DFT results

Calculations on the CH3F/monoclinic ZrO2(-111) adsorption system, bare surface (molecularly adsorbed at 0.75 per nm²) with r²SCAN+rVV10 yield a shortest F_ads–Zr_surf bond distance of 2.35 Å, a largest change in carbon-fluorine bond length on adsorption of 0.045 Å and a largest change in carbon-hydrogen bond length on adsorption of -0.004 Å.